Os_Ga in alpha-gallium nitride (charge +3, spin 1, about C3v symmetry, nucleus: N with 1 Os at 1.86 Å and 3 Ga at 2.07 to 2.09 Å, 1.86 Å from the atom with the most spin, mean of 3 alike) was studied in r2SCAN on HSE06 geometries, where its e²Qq/h (¹⁴N) equals 1.07 MHz and its atomic spin population (Voronoi partitioning) equals 0.137 electrons.
Within r2SCAN on HSE06 geometries, Si on Al's site next to Zn on Al's site in wurtzite AlN (P63mc) (charge +1, spin 1/2, about C1 symmetry, nucleus: N with 3 Al at 1.85 to 1.89 Å and 1 Zn at 1.95 Å, 3.28 Å from the atom with the most spin) is found to have an e²Qq/h (¹⁴N) of 1.20 MHz and an atomic spin population (Voronoi partitioning) of 0.078 electrons.
The Al_Si–Al_Si complex in β-silicon nitride (charge -1, spin 1/2, about Cs symmetry, nucleus: N with 1 Si at 1.73 Å and 2 Al at 1.87 Å, with the most spin) was studied in r2SCAN on HSE06 geometries, where its e²Qq/h (¹⁴N) equals 4.66 MHz and its atomic spin population (Voronoi partitioning) equals 0.713 electrons.
The N_O–Ti_Zr complex in baddeleyite (zirconia) (charge +2, spin 1/2, on the O site with 3 Zr at a mean 2.09 Å, about C1 symmetry, nucleus: N with 1 O at 1.36 Å, 1 Ti at 2.02 Å and 1 Zr at 2.37 Å, part of the defect and with the most spin) was studied in r2SCAN on HSE06 geometries, where its e²Qq/h (¹⁴N) equals -5.75 MHz and its atomic spin population (Voronoi partitioning) equals 0.770 electrons.